Simulation summary

formula, symmetry, theory, result
ScGa2N3, Imm2, DFT-PBEsol, volume 12 Å³/atom
Pt2CuIn, Fm-3m, LDA (VWN), theoretical band gap 0.0 eV